According to optB88-vdW//r2SCAN+rVV10, the reaction C5H7O2* + H2O → Hacac + OH* at a full inhibitor layer of acetylacetone (enol) (bound by Hacac → C5H7O2* + ½ H2; 2.5 per nm²) on clean (0001) surface of ruthenium (A = 1.57 nm² per cell) (remark: r2SCAN+rVV10 missed its lab check on layers' densities and losses; a higher saddle may lie on the way) has an activation barrier (from the adsorbed state) of 0.68 eV and a transition-state energy (relative to the separated reactants) of 0.21 eV. At the r2SCAN+rVV10 level, the reaction APTES → C9H22NO3Si* + H* (by N-H scission, with the H going to the surface's N; APTES = (3-aminopropyl)triethoxysilane) on bare TiN(100) slab (A = 1.16 nm² per cell) (remark: this method missed its lab check on barriers; crowded by its periodic images) shows an activation barrier (from the adsorbed state) of 1.49 eV and a transition-state energy (relative to the separated reactants) of -1.49 eV. According to r2SCAN+rVV10, the reaction BuNH2 → C4H10N* + H* (by N-H scission, opening one of the surface's Si-O bonds; BuNH2 = butylamine) on methylated amorphous SiO$_2$ as a model for SiOCH, with 2.8 Si–CH$_3$ nm⁻² and 1.4 OH nm⁻² (A = 1.45 nm² per cell) (remark: this method missed its lab check on barriers; a lower path may exist; one patch of a glass that a learned potential made; the slab may have a lower form) has an activation barrier (from the adsorbed state) of 1.57 eV and a transition-state energy (relative to the separated reactants) of 0.52 eV. According to r2SCAN+rVV10, the reaction hexyne → C6H10* (in which its C bonds to the surface's O; hexyne = 3-hexyne) on hydroxylated m-ZrO$_2$(-111), bridging OH coverage 4.5 nm⁻² (A = 1.33 nm² per cell) (remark: this method missed its lab check on barriers) has an activation barrier (from the adsorbed state) of 1.30 eV and a transition-state energy (relative to the separated reactants) of 0.49 eV. According to HSE06-D3(BJ)//r2SCAN+rVV10, the etch step (*Si)3SiCl + HCl(g) → (*Si)2SiCl2 + *SiH (HCl breaking the Si-Si back bond) on Si(111) with one H on each top Si atom (surface area of 1.15 nm² per cell) (remark: r2SCAN+rVV10 missed its lab check on barriers; a higher saddle may lie on the way; a lower path may exist; other bonds change too) has an activation barrier (from the adsorbed state) of 2.14 eV, a transition-state energy (relative to the separated reactants) of 1.92 eV and a reverse barrier (from an intermediate) of 1.85 eV. At the r2SCAN+rVV10 level, the reaction Hf(NMe2)3* → Hf(NMe2)2* + NMe2* (further dissociation; following Hf(NMe2)4 → Hf(NMe2)3* + NMe2*; the grafted Hf is bonded to three O of the surface) on bare monoclinic HfO2(-111) (1.31 nm² cell) (remark: not checked against measurements) shows an activation barrier of 1.81 eV and a reverse barrier of 0.51 eV. At the rev-vdW-DF2//r2SCAN+rVV10 level, the etch step *PtF4 + *F → PtF5(g) (the Pt is an adatom, and takes F from the terrace) on Pt(111) with a terrace F coverage of 3.7 nm⁻² (surface area of 1.07 nm² per cell) (remark: not checked against measurements; its electronic state is in doubt; other bonds change too) shows an activation barrier of 1.08 eV and a reverse barrier (from the adsorbed products) of 1.05 eV. At the ωB97M-V//r2SCAN+rVV10 level, the reaction N-H* + Si(nPr)Cl3 → N-Si(nPr)Cl2* + HCl (Si(nPr)Cl3 = trichloro(propyl)silane) on a-Si$_3$N$_4$ with 4.3 NH$_2$/nm² and 4.3 NH/nm² (A = 1.16 nm² per cell) (remark: r2SCAN+rVV10 missed its lab check on barriers; its edge-sharing tetrahedra may be unusually reactive; one patch of a glass that a learned potential made; the slab has a lower form) shows an activation barrier (from the adsorbed state) of 0.50 eV and a transition-state energy (relative to the separated reactants) of -0.25 eV.